Computed values

At the LAK on r²SCAN geometries level, an O atom (bonded to 2 Ga and 1 Zn; 2.72 Å from the defect) at interstitial H (charge +1; as a hydroxyl; nearest metals In at 2.4 Å, In at 2.6 Å, Ga at 2.9 Å, Ga at 3.0 Å and Zn at 3.2 Å) in low-density a-InGaZnO4 (ρ = 5.24 g/cm³) (remark: such values missed their lab check; a learned potential made the glass) shows a C_Q (e²qQ/h) of ¹⁷O of 4.99 MHz.